First-principles data

Mg₂HfO₄ (C2/m) (-1.5% biaxial strain in the (100) plane) was studied in r2SCAN meta-GGA, where its maximum first-shell Mg–neighbour separation r_max equals 2.022 Å and its strain component in the direction normal to (100) equals 1.459 %.
Within r2SCAN meta-GGA, Ca₂MgPAs (Cmc2₁) is found to have a maximum first-shell Mg–neighbour separation r_max of 2.754 Å.
Mg3ZnO4 (Pmmm) was studied in r2SCAN meta-GGA, where its maximum first-shell Mg–neighbour separation r_max equals 2.111 Å.
Within HSE06 hybrid DFT, MgBe₂SeS₂ (Cc) (-1.2% uniaxial strain along [001]) is found to have a maximum first-shell Mg–neighbour separation r_max of 2.529 Å and a strain averaged over the two transverse directions of 0.302 %.
Within r2SCAN meta-GGA, ordered MgSe₀.₇₅Te₀.₂₅ (Cm) (+0.5% uniaxial strain along [010]) is found to have a maximum first-shell Mg–neighbour separation r_max of 2.762 Å and a strain averaged over the two transverse directions of -0.174 %.
Within r2SCAN meta-GGA, CaMg₃Se₄ (Cm) (at 3 GPa) is found to have a maximum first-shell Mg–neighbour separation r_max of 2.762 Å and a relative change in volume ΔV/V_0 of -12.28 %.
Within HSE06 hybrid DFT, Mg3Zn2O5 (C2/m) (-1.5% biaxial strain in the (010) plane) is found to have a maximum first-shell Mg–neighbour separation r_max of 2.106 Å and a strain component in the direction normal to (010) of 0.918 %.
Within r2SCAN meta-GGA, Mg2V2O7 (P-1) is found to have a maximum first-shell Mg–neighbour separation r_max of 2.267 Å.
Within r2SCAN meta-GGA, Co₂RhNi₃Mg₆ (Immm) (+2% biaxial strain in the (001) plane) is found to have a maximum first-shell Mg–neighbour separation r_max of 2.675 Å and a strain component in the direction normal to (001) of -1.258 %.
Within r2SCAN meta-GGA, wurtzite-stannite MgCu₂SiSe₄ (-1.2% uniaxial strain along [010]) is found to have a maximum first-shell Mg–neighbour separation r_max of 2.607 Å and a strain averaged over the two transverse directions of 0.368 %.
Within r2SCAN meta-GGA, ordered Mg₀.₇₅Cd₀.₂₅O (Pmmm) (+1.5% uniaxial strain along [100]) is found to have a maximum first-shell Mg–neighbour separation r_max of 2.240 Å and a strain averaged over the two transverse directions of -0.322 %.
Within HSE06 hybrid DFT, MgCd₂SeSTe (Cm) (+3% biaxial strain in the (001) plane) is found to have a maximum first-shell Mg–neighbour separation r_max of 2.788 Å and a strain component in the direction normal to (001) of -3.577 %.
Within r2SCAN meta-GGA, CaMg₂CdO₄ (Cmmm) (+1.5% biaxial strain in the (001) plane) is found to have a maximum first-shell Mg–neighbour separation r_max of 2.303 Å and a strain component in the direction normal to (001) of -0.921 %.
Ba₆Sr₂MgCa₃ (Imm2) (-0.75% uniaxial strain along [100]) was studied in r2SCAN meta-GGA, where its maximum first-shell Mg–neighbour separation r_max equals 3.980 Å and its strain averaged over the two transverse directions equals 0.204 %.
Within r2SCAN meta-GGA, ordered Mg₀.₅Zn₀.₅O (Pmn2₁) is found to have a maximum first-shell Mg–neighbour separation r_max of 1.987 Å.
Within r2SCAN meta-GGA, ordered MgHfAs₀.₅P₁.₅ (Pm) (at 6 GPa) is found to have a maximum first-shell Mg–neighbour separation r_max of 2.654 Å and a relative change in volume ΔV/V_0 of -5.623 %.